{"formula": "AsF3GaH2O4Rb", "sg": "C2/c, No. 15", "xc": "r²SCAN", "quadrupole coupling size (Ga) [MHz]": 25.8, "highest NQR line (Ga) [MHz]": 13.1, "field gradient Vzz (H) [×10²¹ V/m²]": 2.98, "field gradient's asymmetry (H)": 0.14, "quadrupole coupling size (H) [MHz]": 0.206, "highest NQR line (H) [MHz]": 0.162}
{"formula": "F6MgMnZn", "sg": "P-31c, No. 163", "xc": "r²SCAN+U", "quadrupole coupling size (Zn) [MHz]": 4.67, "highest NQR line (Zn) [MHz]": 1.40, "field gradient Vzz (Mn) [×10²¹ V/m²]": 0.27, "field gradient's asymmetry (Mn)": 0.00, "quadrupole coupling size (Mn) [MHz]": 2.15, "highest NQR line (Mn) [MHz]": 0.645}
{"formula": "Cs2RbVCl6", "sg": "Fm-3m", "xc": "r²SCAN+U+rVV10", "quadrupole coupling size (Rb) [MHz]": 0.129, "highest NQR line (Rb) [MHz]": 0.065, "field gradient Vzz (V) [×10²¹ V/m²]": 7.60, "field gradient's asymmetry (V)": 0.00, "quadrupole coupling size (V) [MHz]": 9.55, "highest NQR line (V) [MHz]": 2.05}
{"formula": "BBiNa3O7P", "sg": "P21/m, No. 11", "xc": "r²SCAN", "quadrupole coupling size (B) [MHz]": 2.99, "highest NQR line (B) [MHz]": 1.54, "field gradient Vzz (P) [×10²¹ V/m²]": -1.74, "field gradient's asymmetry (P)": 0.38}
{"formula": "IrSSb", "sg": "Pbca, No. 61", "xc": "r²SCAN", "quadrupole coupling size (S) [MHz]": 5.99, "highest NQR line (S) [MHz]": 3.30}
{"formula": "Na2NiO6Se2", "sg": "P-3, No. 147", "xc": "r²SCAN+U", "quadrupole coupling size (O) [MHz]": 8.05, "highest NQR line (O) [MHz]": 2.37}
{"formula": "CuNbPd", "sg": "I4mm, No. 107", "xc": "r²SCAN", "quadrupole coupling size (Pd) [MHz]": 38.1, "highest NQR line (Pd) [MHz]": 11.4, "field gradient Vzz (Cu) [×10²¹ V/m²]": -0.87, "field gradient's asymmetry (Cu)": 0.00, "quadrupole coupling size (Cu) [MHz]": 4.63, "highest NQR line (Cu) [MHz]": 2.32}
{"formula": "CoLaNP", "sg": "P4/nmm, No. 129", "xc": "r²SCAN", "quadrupole coupling size (N) [MHz]": 1.10, "highest NQR line (N) [MHz]": 0.823}
{"formula": "Au2LaSc", "sg": "P4/mmm, No. 123", "xc": "r²SCAN", "quadrupole coupling size (Sc) [MHz]": 10.6, "highest NQR line (Sc) [MHz]": 2.28}
{"formula": "AlAuCaZn2", "sg": "Imm2, No. 44", "xc": "r²SCAN", "quadrupole coupling size (Al) [MHz]": 3.19, "highest NQR line (Al) [MHz]": 0.957}
{"formula": "NiIr2S4", "sg": "Fd-3m", "xc": "r²SCAN", "quadrupole coupling size (S) [MHz]": 2.23, "highest NQR line (S) [MHz]": 1.11}
{"formula": "Ag2S2Se2SiSr", "sg": "C2, No. 5", "xc": "r²SCAN", "quadrupole coupling size (S) [MHz]": 16.0, "highest NQR line (S) [MHz]": 8.62}
{"formula": "C28H28CuN2O8", "sg": "P-1", "xc": "r²SCAN+rVV10", "quadrupole coupling size (Cu) [MHz]": 60.0, "highest NQR line (Cu) [MHz]": 30.2}
{"formula": "K2LiSb2Tl", "sg": "Ibam, No. 72", "xc": "r²SCAN+rVV10", "quadrupole coupling size (Sb) [MHz]": 379, "highest NQR line (Sb) [MHz]": 113}
{"formula": "Fe6GeNi", "sg": "C2/m, No. 12", "xc": "r²SCAN", "quadrupole coupling size (Ge) [MHz]": 5.85, "highest NQR line (Ge) [MHz]": 0.975}
{"formula": "Ba3O9Ru2", "sg": "R-3c, No. 167", "xc": "r²SCAN", "quadrupole coupling size (Ru) [MHz]": 31.0, "highest NQR line (Ru) [MHz]": 9.30}